Calculations on Ag1 Al1 Ba2 [#160] with r2SCAN+rVV10 yield an unscreened Drude plasma energy of 2.39 eV, a minimum Drude plasma frequency over polarization directions of 2.18 eV, a lowest volume plasmon energy Ep of 7.72 eV, a −ε1/ε2 at 633 nm of 0.97, a solar-weighted absorptance of an optically thick sample of 41 % and a luminous transmittance of a 10 nm thick film of 54 %.

With r2SCAN+rVV10, we obtain for Rb6Au2ICl3 [C2/m] a minimum Rb–Cl interatomic distance of 3.25 Å, a minimum Rb–Au interatomic distance of 3.43 Å and a minimum Rb–I interatomic distance of 3.54 Å.